Calculations on the etch step (*Si)SiCl3 + HCl(g) → *SiH + SiCl4(g) (HCl breaking the last Si-Si back bond; once the site has reacted with 2 HCl) on Si0.5Ge0.5(100)(2×1) with two Cl per dimer (one on each atom) (site: Si, initial bonds (Å): Cl 2.04, Cl 2.04, Cl 2.04, Si 2.38, bond broken: 2.38 Å, cell area: 1.22 nm²) with r²SCAN+rVV10 (remark: includes the strain of a crowded layer; its k-points omit Γ, so the gap may be too wide; may include the relief of strain in an etched pit; one random arrangement of the alloy) yield a top of the slab's occupied states relative to vacuum at the end of the step, with any evolved gas removed of -6.28 eV and a lowest unoccupied energy level of the slab relative to vacuum after the reaction step and removal of any gaseous product of -4.62 eV.
Calculations on a surface O atom (bonded to H and 2 La, and to Zr of the adsorbate; donating an H bond to O; 0.1 Å above the adsorbate-free surface's top heavy atom) beside the adsorbed product of the step O-H* + Zr(NEtMe)4 → O-Zr(NEtMe)3* + HNEtMe on hexagonal La2O3(0001) hydroxylated to 10.0 OH groups/nm² (areal coverage of 0.83 per square nanometer) with HSE06 ΔSCF on r²SCAN+rVV10 geometries (remark: its lab check passed, but had no case like this; one of several forms of this termination; the surface is metastable, as it has a lower form; the substrate's O line converged slowly; the product may have lower forms; a little less sure, as it converged slowly) yield an O 1s BE shift from the substrate signal of 2.63 eV.